Calculated properties

PET-OMat-S (machine-learned potential) predicts that FeCo3 (1 1 1) (space group Pm-3m) (t_film = 8.0 Å) has a surface energy σ of 2.15 J/m2.

GGA-PBE gives Hf2CN (space group P4/mmm) a density ρ of 13.07 g/cm^3, an average nearest-neighbour interatomic distance of 2.298 Å, a mean interatomic distance between nitrogen and its 6 nearest neighbouring atoms of 2.300 Å and a mean interatomic distance between carbon and its 6 nearest neighbouring atoms of 2.300 Å.

r²SCAN gives Si substituting for Ge in HfZrGe2S2 (space group P4mm) (12.5% Si) (remark: doubtful) a near-Fermi-level density of states (DOS, window half-width ≈ 0.4 eV) of 0.176 states/eV per atom.

HSE06@PBE predicts that HAlO2 (0 0 1) (space group Pa-3) (t_film = 4.8 Å) has a calculated E_gap of 6.01 eV.